Computed values

According to DFT-HSE06, Au replacing Hf in ordered Hf0.5Zr0.5O2 (space group Pc, No. 7) (polar orthorhombic phase, Hf and Zr in alternate (001) planes, charge 0, spin 1/2, about C1 symmetry, nucleus: Zr with 7 O at 2.02 to 2.26 Å, 2.13 Å from the atom with the most spin) (remark: hardly checked against measurements for such a metal; the isotropic part is numerically unsure by about 3 MHz; the isotropic part lacks core polarization) has an A(⁹¹Zr) principal value (smallest in magnitude) of 6.74 MHz, a zirconium-91 principal hyperfine coupling (intermediate in magnitude) of 7.12 MHz and a largest-magnitude principal value of the ⁹¹Zr hyperfine tensor of 7.59 MHz.

According to DFT-HSE06, the complex formed by Ti replacing Zr and N replacing O in monoclinic ZrO2 (charge 0, spin 1/2, on the O site with 3 Zr at a mean 2.09 Å, about C1 symmetry, nucleus: Zr with 6 O at 2.03 to 2.28 Å and 1 N at 2.24 Å, 2.24 Å from the atom with the most spin) (remark: hardly checked against measurements for such a metal; this charge is never the stable one; the isotropic part is numerically unsure by about 3 MHz; the isotropic part lacks core polarization) has an A(⁹¹Zr) principal value (smallest in magnitude) of 7.81 MHz, a zirconium-91 principal hyperfine coupling (intermediate in magnitude) of 8.77 MHz and a largest-magnitude principal value of the ⁹¹Zr hyperfine tensor of 9.72 MHz.